crystal & symmetry & system & theory & result & experiment \\
\hline
CsNi27Ge9Te18 & R3m & - & r²SCAN+rVV10 & ρ_calc 6.22 g/cc; energy above the lowest-energy combination of other phases 52 meV per atom; atomization energy per atom 4.15 eV/atom; N(E_F) 0.50 per eV per atom & - \\
TlAuS2 & P4/mbm & - & r²SCAN & ρ_calc 7.67 g/cc; energy above the lowest-energy combination of other phases 12 meV per atom; atomization energy per atom 3.10 eV/atom & - \\
CaLa3Al6Th2O18 & P321 & - & r²SCAN+U & ρ_calc 7.06 g/cc; energy above the lowest-energy combination of other phases 76 meV per atom; N(E_F) 0.16 per eV per atom & - \\
Sc6PtCu26Al3 & P-4m2 & - & r²SCAN & ρ_calc 7.54 g/cc; energy above the lowest-energy combination of other phases 5 meV per atom; atomization energy per atom 4.23 eV/atom; N(E_F) 0.50 per eV per atom & - \\
Li2MgHf2N4 & Pm & - & r²SCAN & ρ_calc 7.56 g/cc; energy above the lowest-energy combination of other phases 76 meV per atom; atomization energy per atom 5.53 eV/atom & - \\
BiPt2Te3 & P-3m1 & - & r²SCAN & ρ_calc 10.44 g/cc; energy above the lowest-energy combination of other phases 1 meV per atom; atomization energy per atom 3.80 eV/atom; N(E_F) 0.43 per eV per atom & - \\
RbNi9CuZn8Te2 & I-4m2 & - & r²SCAN & ρ_calc 7.79 g/cc; energy above the lowest-energy combination of other phases 69 meV per atom; atomization energy per atom 3.26 eV/atom; N(E_F) 0.38 per eV per atom & - \\
Pt4Ge3Te5 & P1 & non-spin-polarized & r²SCAN+rVV10 & ρ_calc 10.49 g/cc; atomization energy per atom 4.51 eV/atom; N(E_F) 0.394 per eV per atom & - \\
B33 HfNi & Cmcm & - & r²SCAN & ρ_calc 12.32 g/cc; energy above the lowest-energy combination of other phases -75 meV per atom; atomization energy per atom 6.01 eV/atom; N(E_F) 0.56 per eV per atom & - \\
Li2GaAlO4 & P2/m & - & r²SCAN & ρ_calc 4.31 g/cc; energy above the lowest-energy combination of other phases 30 meV per atom; atomization energy per atom 5.18 eV/atom & - \\
MnFe3Ga & P21/m & - & r²SCAN & ρ_calc 7.69 g/cc; energy above the lowest-energy combination of other phases 82 meV per atom; atomization energy per atom 4.05 eV/atom; N(E_F) 0.53 per eV per atom & - \\
Gd15TiO24 & C2 & - & r²SCAN & ρ_calc 7.51 g/cc; energy above the lowest-energy combination of other phases 30 meV per atom; atomization energy per atom 6.99 eV/atom & - \\
Zr3Ti3Pb2B & P-62m & - & r²SCAN & ρ_calc 8.02 g/cc; energy above the lowest-energy combination of other phases 10 meV per atom; atomization energy per atom 5.19 eV/atom; N(E_F) 0.35 per eV per atom & - \\
Hf6AgC4S4 & P2/m & - & r²SCAN & ρ_calc 9.31 g/cc; energy above the lowest-energy combination of other phases 59 meV per atom; atomization energy per atom 6.80 eV/atom; N(E_F) 0.13 per eV per atom & - \\
Be4N2HF & I-42m & - & r²SCAN+rVV10 & ρ_calc 2.31 g/cc; energy above the lowest-energy combination of other phases 187 meV per atom; atomization energy per atom 4.82 eV/atom & - \\
Ni3CrMo2O12 & P-1 & - & r²SCAN+D4 & ρ_calc 4.71 g/cc; energy above the lowest-energy combination of other phases 16 meV per atom & - \\
Sr5AuBi3 & P63/mcm & - & r²SCAN+rVV10 & ρ_calc 6.75 g/cc; atomization energy per atom 3.45 eV/atom; N(E_F) 0.041 per eV per atom & - \\
LiCd2Al5Te10 & C2 & - & r²SCAN+rVV10 & ρ_calc 4.81 g/cc; energy above the lowest-energy combination of other phases 24 meV per atom; atomization energy per atom 3.26 eV/atom & - \\
SnSe (tin(II) selenide) & R3m & - & r²SCAN+rVV10 & ρ_calc 6.07 g/cc; energy above the lowest-energy combination of other phases 40 meV per atom; atomization energy per atom 3.52 eV/atom & SnSe (Pnma): cohesive energy 619 kJ/mol, or 3.21 eV per atom (heats of formation); SnSe (orthorhombic, Pnma): density 6.19 g/cm³ \\
Mo3N3H & P321 & - & r²SCAN & ρ_calc 8.14 g/cc; atomization energy per atom 5.19 eV/atom; N(E_F) 0.39 per eV per atom & - \\
Al39AsP40 & Cm & - & r²SCAN & ρ_calc 2.38 g/cc; energy above the lowest-energy combination of other phases 31 meV per atom; atomization energy per atom 4.18 eV/atom & - \\
K3Bi2(AsO4)3 & C2/c & - & r²SCAN & ρ_calc 5.12 g/cc; energy above the lowest-energy combination of other phases -25 meV per atom; atomization energy per atom 4.16 eV/atom & - \\
GdGa18B5N24 & P1 & - & r²SCAN & ρ_calc 6.00 g/cc; energy above the lowest-energy combination of other phases 182 meV per atom; atomization energy per atom 4.86 eV/atom & - \\
TaVCo & Amm2 & - & r²SCAN & ρ_calc 11.68 g/cc; energy above the lowest-energy combination of other phases 29 meV per atom; atomization energy per atom 5.95 eV/atom; N(E_F) 0.87 per eV per atom & - \\
GaZr4Sn3Te2Se2 & P21/m & - & r²SCAN & ρ_calc 7.40 g/cc; energy above the lowest-energy combination of other phases 17 meV per atom; atomization energy per atom 4.65 eV/atom; N(E_F) 0.21 per eV per atom & - \\
HfTiTe & P4/nmm & - & r²SCAN+D4 & ρ_calc 8.40 g/cc; energy above the lowest-energy combination of other phases 38 meV per atom; N(E_F) 0.43 per eV per atom & - \\
RbNaTlGaF6 & F-43m & - & r²SCAN & ρ_calc 5.58 g/cc; energy above the lowest-energy combination of other phases -1 meV per atom; atomization energy per atom 4.06 eV/atom & - \\
GdRu2Si2 & I4/mmm & - & r²SCAN & ρ_calc 8.25 g/cc; energy above the lowest-energy combination of other phases -163 meV per atom; atomization energy per atom 6.13 eV/atom; N(E_F) 0.46 per eV per atom & - \\
Ti4Pd20AgAu11In4 & P2/m & - & r²SCAN & ρ_calc 13.06 g/cc; energy above the lowest-energy combination of other phases 29 meV per atom; atomization energy per atom 4.21 eV/atom; N(E_F) 0.24 per eV per atom & - \\
PrPd2Ga2 & P4/nmm & - & r²SCAN & ρ_calc 8.52 g/cc; energy above the lowest-energy combination of other phases -11 meV per atom; N(E_F) 0.61 per eV per atom & - \\
KTi5O4Te2 & P4/mmm & - & GGA-PBEsol & ρ_calc 4.93 g/cc; energy above the lowest-energy combination of other phases 34 meV per atom; N(E_F) 0.53 per eV per atom & - \\
AgZnInSe3 & Cm & - & r²SCAN+rVV10 & ρ_calc 5.64 g/cc; energy above the lowest-energy combination of other phases 18 meV per atom; atomization energy per atom 3.19 eV/atom & - \\